Computed values

OH-terminated α-cristobalite SiO2(101) with 4.9 single Si-OH groups per nm², band of the Si-O stretch of OH bonded to Hf and Si (one mode per cell) at the reacting site after the step O-HfBr3* + H2S → O-HfBr2(SH)* + HBr (earlier: HfBr4 binds at O-H and loses Br as HBr), lateral cell size 1.6 nm²
functional: DFT (PBEsol)
remark: the product may have lower forms
average length of the bonds undergoing the stretching vibration: 1.688 angstrom

β-Si3N4(0001) with surface densities of 6.0 nm⁻² for NH2 and 6.0 nm⁻² for NH, band of the antisymmetric C-H stretch of CH3 bonded to N (the lower in wavenumber of 2 such; 2 modes per cell) at the reacting site before the step N-Hf(NH2)(NEtMe)2* + NH3 → N-Hf(NH2)2(NEtMe)* + HNEtMe (earlier: Hf(NEtMe)4 binds at N-H and loses NEtMe as HNEtMe, then NH3 replaces the grafted group's NEtMe with NH2, releasing HNEtMe), lateral cell size 1.5 nm²
functional: r2SCAN+rVV10
average length of the bonds undergoing the stretching vibration: 1.103 angstrom
Cartesian force constant of the bonded pair projected onto the bond axis: 26.7 eV/Å²

amorphous InGaZnO4 with 6.9 OH per nm², band of the O-H stretch of weakly hydrogen-bonded OH bonded to In and Zn (one mode per cell) at the reacting site after the step O-H* + O-SiH2(NEt2)* → (O)2SiH2* + HNEt2 (earlier: SiH2(NEt2)2 binds at O-H and loses NEt2 as HNEt2), 1.2 nm² cell
functional: r2SCAN+rVV10
remark: one small patch, and a learned potential made the glass; the product may have lower forms
average length of the bonds undergoing the stretching vibration: 0.967 angstrom
Cartesian force constant of the bonded pair projected onto the bond axis: 47.9 eV/Å²
dHB(H···O): 2.27 angstrom